crystal	symmetry	method	result
K2PdSb2	Cmcm	r2SCAN+rVV10	effective mass of electrons 0.57 m₀
MnP-type tungsten phosphide	Pnma, No. 62	r²SCAN	ħω_p 3.66 eV; √⟨v_F²⟩ 4.44 ×10⁵ m/s; interconnect figure of merit ρλ 17.3 ×10⁻¹⁶ Ω m²; minimum unscreened plasma frequency 2.78 eV; largest principal value of ωp 4.18 eV; electrical resistivity times electron mean free path (ρ·λ) for transport along the best axis 13.2 ×10⁻¹⁶ Ω m²